DFT results

1. ScCuZn3 (P21/m, No. 11): r²SCAN 450 nm reflectance 55 %, 550 nm reflectance 58 %, 633 nm reflectance 60 %, 650 nm reflectance 61 %